DFT results

Q: What does r2SCAN+rVV10 give for the band of the bend of OH bonded to Si (mixed with the motion of the slab's own bonds; the 3rd highest in wavenumber of 3 such; one mode per cell) at the reacting site before the step O-H* + O-MoOCl3* → (O)2MoOCl2* + HCl (earlier: MoOCl4 binds at O-H and loses Cl as HCl) on amorphous SiO2 surface with 4.1 OH groups per nm² (simulation cell of 1.5 nm²) (remark: one small patch, and a learned potential made the glass)?
A: The relative contribution of the named vibration to the band is 63 %.